wurtzite AlN alloyed with Sc at 33.3% of the cation sites, cell and ions relaxed to zero stress, single Al32Sc16N48 SQS cell
functional: LDA
longitudinal bulk acoustic wave velocity along the c axis, open circuit: 8.54 km/s

Na-In co-doped wurtzite ZnO with 8.33% Na and 8.33% In on the cation sites, cell and ions relaxed to zero stress, single Zn40Na4In4O48 SQS cell
functional: HSE06
remark: not checked against measurements
longitudinal bulk acoustic wave velocity along the c axis, open circuit: 5.92 km/s

Zn-Hf co-doped wurtzite Al0.67Sc0.33N with 2.08% Zn and 2.08% Hf on the cation sites, cell and ions relaxed to zero stress, single Al30Sc16HfZnN48 SQS cell
functional: r2SCAN
longitudinal bulk acoustic wave velocity along the c axis, open circuit: 8.45 km/s

Mg-Ta co-doped wurtzite AlN with 16.7% Mg and 8.33% Ta on the cation sites, (0001) epitaxial film, +1% biaxial strain, alloy modeled by one Al36Mg8Ta4N48 SQS
functional: r2SCAN
remark: not checked against measurements
longitudinal bulk acoustic wave velocity along the c axis, open circuit: 8.70 km/s

wurtzite AlN alloyed with Y at 33.3% of the cation sites, cell and ions relaxed to zero stress, single Al32Y16N48 SQS cell
functional: r2SCAN
longitudinal bulk acoustic wave velocity along the c axis, open circuit: 8.01 km/s

wurtzite AlN with Zn on 8.33% of the cation sites and O on 8.33% of the anion sites, stress-free, one quasi-random Al44Zn4N44O4 cell
functional: LDA
longitudinal bulk acoustic wave velocity along the c axis, open circuit: 10.43 km/s

wurtzite Al0.67Sc0.33N alloyed with Y at 16.7% of the cation sites, (0001) epitaxial film, -3% biaxial strain, alloy modeled by one Al24Sc16Y8N48 SQS
functional: r2SCAN
remark: not checked against measurements
longitudinal bulk acoustic wave velocity along the c axis, open circuit: 8.07 km/s

Li-Sc co-doped wurtzite ZnO with 25% Li and 25% Sc on the cation sites, cell and ions relaxed to zero stress, single Zn24Li12Sc12O48 SQS cell
functional: r2SCAN
remark: not checked against measurements
longitudinal bulk acoustic wave velocity along the c axis, open circuit: 5.95 km/s

wurtzite GaN in which Be replaces 6.25% of the cations and 2.08% of the N sites are left vacant for charge compensation, cell and ions relaxed to zero stress, single Ga45Be3N47 SQS cell
functional: r2SCAN+rVV10
remark: not checked against measurements
longitudinal bulk acoustic wave velocity along the c axis, open circuit: 8.11 km/s

wurtzite GaN with Zn on 16.7% of the cation sites and Zr on 16.7% of the cation sites, (0001) film at 0% biaxial strain, one quasi-random Ga32Zn8Zr8N48 cell
functional: PBEsol
remark: not checked against measurements
longitudinal bulk acoustic wave velocity along the c axis, open circuit: 6.78 km/s

Li-Nb co-doped wurtzite GaN with 8.33% Li and 8.33% Nb on the cation sites, cell and ions relaxed to zero stress, single Ga40Li4Nb4N48 SQS cell
functional: HSE06
remark: not checked against measurements
longitudinal bulk acoustic wave velocity along the c axis, open circuit: 7.11 km/s

wurtzite AlN doped with 16.7% B on the cation sites, with the dopants aligned in continuous columns along the c axis, Al40B8N48 supercell, cell shape and volume relaxed to zero stress
functional: r2SCAN+rVV10
longitudinal bulk acoustic wave velocity along the c axis, open circuit: 11.11 km/s

Li-Zr co-doped wurtzite GaN with 12.5% Li and 25% Zr on the cation sites, cell and ions relaxed to zero stress, single Ga30Zr12Li6N48 SQS cell
functional: r2SCAN
remark: not checked against measurements
longitudinal bulk acoustic wave velocity along the c axis, open circuit: 6.20 km/s

wurtzite AlN with Sc on 27.1% of the cation sites, (0001) film at +1% biaxial strain, one quasi-random Al35Sc13N48 cell
functional: r2SCAN+rVV10
remark: not checked against measurements
longitudinal bulk acoustic wave velocity along the c axis, open circuit: 9.07 km/s

wurtzite Al0.75Sc0.25N with Be on 8.33% of the cation sites and O on 8.33% of the anion sites, stress-free, one quasi-random Al32Sc12Be4N44O4 cell
functional: PBEsol
longitudinal bulk acoustic wave velocity along the c axis, open circuit: 8.90 km/s

hexagonal wurtzite GaN with compensating cation and N vacancies at sublattice site fractions of 4.17% and 4.17% respectively, Ga46N46 supercell, cell shape and volume relaxed to zero stress
functional: PBEsol
remark: not checked against measurements
longitudinal bulk acoustic wave velocity along the c axis, open circuit: 7.35 km/s